Calculated properties

Compound & Symmetry & System & Method & Wavenumber of the lowest-lying optical phonon at the Brillouin zone centre (negative if imaginary) [cm^-1] \\
\hline
Mg2NiN2 & C2/m & +3% biaxial strain in the (001) plane, other dimensions held & r²SCAN & 140.1 \\